We ran DFT-LDA on monoclinic H16As3PF4 (Cm, no. 8) (remark: doubtful: it includes the strain energy of another functional's geometry) and found that its energy of mixing ΔE_mix (reference states: H4PF and H4AsF, both in space group P63mc) is 0.315 meV per atom.